orthorhombic Hf₂Ag₅Au₃ [Amm2] by r2SCAN+SOC (remark: doubtful: it includes the strain energy of another functional's geometry) => energy of mixing from HfAu4 and HfAg4 in the I4/mmm structure -4.705 meV/atom